{"formula": "BeHF", "sg": "I2₁2₁2₁", "xc": "r²SCAN0", "computed bandgap energy [eV]": 8.90}
{"formula": "SNF", "sg": "P4̄2₁c", "case": "external pressure of 1 GPa", "xc": "DD-r²SCANH", "computed bandgap energy [eV]": 6.32}
{"formula": "Mn₂GeTe₄", "sg": "I4̄2m", "xc": "GW (G0W0@r²SCAN)", "computed bandgap energy [eV]": 0.83}
{"formula": "ordered CsSrP₀.₅As₀.₅", "sg": "P4mm", "xc": "sX-LDA", "computed bandgap energy [eV]": 1.25}
{"formula": "Mg₂AgGaTe₄", "sg": "I4̄2m", "case": "+1.5% strain applied along the [001] axis", "xc": "HSE06", "computed bandgap energy [eV]": 2.15}
{"formula": "TiSiC₂", "sg": "P4̄m2", "case": "-1% strain applied along the [001] axis", "xc": "evGW0@r²SCAN", "computed bandgap energy [eV]": 1.01}
{"formula": "Ge2As2Te5", "sg": "P-3m1", "case": "-2.25% uniaxial strain along [11-20], other dimensions held", "xc": "rVV10", "computed bandgap energy [eV]": 0.19}
{"formula": "CdI2-type VI₂", "case": "-1.5% strain applied along the [11̄00] axis", "xc": "HSE06+D3", "computed bandgap energy [eV]": 3.51}
{"formula": "Ti₂V₂Ru", "sg": "R3̄m", "xc": "LDA (VWN)", "computed bandgap energy [eV]": 0.00}
{"formula": "ordered GdCoSi₁.₅Ge₁.₅", "sg": "C2", "xc": "HISS", "computed bandgap energy [eV]": 0.00}
{"formula": "hafnon (HfSiO₄)", "case": "(110) plane strained biaxially by +2%", "xc": "r²SCAN0", "computed bandgap energy [eV]": 8.27, "measured": "unstrained HfSiO4 (amorphous): band gap = 6.0 eV"}
{"formula": "KTlI₂", "sg": "R3m", "xc": "LDA", "computed bandgap energy [eV]": 2.59}
{"formula": "Ag₂CdSiSe₂S₂", "sg": "Pc", "xc": "HSE06", "computed bandgap energy [eV]": 1.84}
{"formula": "Sr2IrRuFe2Si4", "sg": "C222", "xc": "HSE06", "computed bandgap energy [eV]": 0.00}
{"formula": "RbIrS₂", "sg": "R3m", "xc": "HSE06", "computed bandgap energy [eV]": 2.33}
{"formula": "ZrGeO4", "sg": "I-4m2", "case": "on the lattice of ZrSnO4", "xc": "rSCAN", "computed bandgap energy [eV]": 2.70}
{"formula": "ordered BaSr₀.₅Ca₃.₅Zn", "sg": "I4mm", "case": "in the Ba₂SrCa₇Mg₂ lattice", "xc": "r2SCAN", "computed bandgap energy [eV]": 0.00}
{"formula": "ordered AlP₀.₄As₀.₆", "sg": "I4̄m2", "xc": "HSE06", "computed bandgap energy [eV]": 2.12}
{"formula": "Nb₄W₂Mo₃", "sg": "P3̄m1", "xc": "HSE06", "computed bandgap energy [eV]": 0.00}
{"formula": "CaThBr₆", "sg": "C2/m", "xc": "DD-r²SCANH+SOC", "computed bandgap energy [eV]": 6.22}
{"formula": "WMoPtAl₉", "sg": "P312", "xc": "PBEsol", "computed bandgap energy [eV]": 0.00}
{"formula": "Pd2In3", "sg": "P-3m1", "case": "-2.4% biaxial strain in the (0001) plane, other dimensions held", "xc": "optB86b-vdW", "computed bandgap energy [eV]": 0.00}
{"formula": "MgCd₂S₃", "sg": "P3̄m1", "case": "(0001) plane strained biaxially by +3%", "xc": "r2SCAN", "computed bandgap energy [eV]": 1.36}
{"formula": "BaTeF6", "sg": "Fm-3m", "xc": "HSE06", "computed bandgap energy [eV]": 5.67}